Calculated properties

[r2SCAN] SrNiAgGe [P4/nmm]: bulk modulus = 50 GPa